First-principles data

## orthorhombic aluminum oxide (Al2O3) (space group Fdd2, #43)
PET-OMAD-S (machine-learned potential) results
bulk modulus: 209 GPa
measured: Al2O3 (phase not stated): bulk modulus 252.1 GPa (adiabatic, ultrasonic)

## hexagonal ordered GaSe0.5S0.5 (space group P-6m2, #187)
PBE+D3(BJ) results
lowest optical phonon at the zone centre (negative if imaginary): 22.52 cm⁻¹